Calculated properties

According to rev-vdW-DF2//r2SCAN+rVV10, the reaction MoOF4 → MoOF3* + F* on amorphous MoO$_3$, OH coverage 4.1 nm⁻² (native MoOx model) (1.46 nm² cell) (remark: not checked against measurements; one patch of a glass that a learned potential made) has a reaction energy (from the separated reactants to the adsorbed products) of -0.55 eV. At the r2SCAN+rVV10//rev-vdW-DF2 level, the hydrogen-transfer step HCOOH* + Me-amd* → HCOO* + HMe-amd* over Ru(10$\bar{1}$1) (HMe-amd: N,N'-dimethylacetamidine, Me-amd: N,N'-dimethylacetamidinate) (remark: not checked against measurements) shows a reaction energy (each species adsorbed separately) of -0.52 eV.